Calculated properties

DFT-r2SCAN predicts that ZnAlTaO5 (Cc) has a K_0 of 167 GPa.

DFT-r2SCAN predicts that Ca7Al (P4/mmm) has a total magnetic moment per atom of 0.0 μ_B/atom.